Computed values

Q: What does r²SCAN+rVV10 give for a T-phase (P42/nmc) HfO2 (001) film with 6 layers of metal ions and vacuum on both sides (indexed with a = 3.6 Å, b = 3.6 Å, c = 5.2 Å, coverage of 2 H2O per 25 Å² on each surface) (remark: not checked against measurements; the film left that phase as it relaxed, and what it became depends on the search)?
A: The average bond length of 2-fold coordinated surface O is 2.03 Å, the avg. Bader charge of surface O (CN = 2) is -1.28 e, the average bond length of 3-fold coordinated surface O is 2.07 Å, the avg. Bader charge of surface O (CN = 3) is -1.30 e, the average M–OH bond length for surface OH coordinated to 2 cations is 2.16 Å and the average Bader charge per surface OH group with 2 cation neighbors is -0.69 e.

Q: What does r²SCAN+rVV10 give for a free-standing (101) film of 8 cation layers cut from polar orthorhombic (Pca21) Hf0.5Zr0.5O2 (polar axis c, Hf and Zr in alternate planes, with 2 H2O taken up on each face per 37 Å² cell) (remark: not checked against measurements; it may have no barrier to the lower form; only metastable)?
A: The avg. O bond length (O CN = 2, negative polar face) is 1.95 Å and the avg. O Bader charge (bound to 2 cations, negative polar face) is -1.23 e.